PET-OMAD-S (machine-learned potential) gives SnSi3 (tin silicide) in R3m (+1.5% biaxial strain in the (0001) plane) a strain energy Es of 4.686 meV/atom and an average in-plane normal stress (+ tensile, − compressive) of 2.086 GPa.
PET-OMat-S+D3(BJ) (machine-learned potential) predicts that a sheet of titanium(III) bromide (TiBr3) (-0.75% biaxial strain in its plane) has a strain energy Es of 0.547 meV/atom and a mean normal membrane stress (tension positive) of -0.287 N/m.
PET-MAD-S 1.6 (machine-learned potential) predicts that thiospinel CoNi2S4 in Fd-3m (-1% biaxial strain in the (100) plane) has a strain energy Es of 1.842 meV/atom and an average in-plane normal stress (+ tensile, − compressive) of -2.091 GPa.
PET-OMat-S (machine-learned potential) gives MgBiVO5 (magnesium bismuth vanadium oxide) in P2_1/c (+2.4% biaxial strain in the (001) plane, other dimensions held) a strain energy Es of 8.148 meV/atom and an average in-plane normal stress (+ tensile, − compressive) of 3.433 GPa.